ωB97X-D3(BJ) gives an intermediate complex in the ligand exchange InF3 + SiH2I2 → InF2I + SiH2FI in the gas phase (singlet state, off-pathway, with both old and new bonds present) an In-F bond length (bond that breaks during the reaction) of 2.11 Å, an In–F Mayer BO (bond cleaved in the reaction) of 0.38, a Si-I bond length (bond that breaks during the reaction) of 2.60 Å, a Si–I Mayer BO (bond cleaved in the reaction) of 0.79, a d(In–I) for the bond formed by the reaction of 2.69 Å and a MBO of the In–I bond that forms in the reaction of 0.67.